Calculated properties

Compound, System, Functional, Remark, "Infrared intensity (per cell, summed over both in-plane directions) [km/mol]"
Si(001)-(2×1) slab with the remaining surface sites passivated by hydrogen, "band of the umbrella of SiH3 bonded to Si (2 modes per cell) at the reacting site after the step Si2H6(g) → SiH3* + SiH3* (at the two atoms of one dimer (bare Si and bare Si)), 2.4 nm² surface cell", PBEsol, "not checked against measurements; the product may have lower forms; rough, from few k-points", 270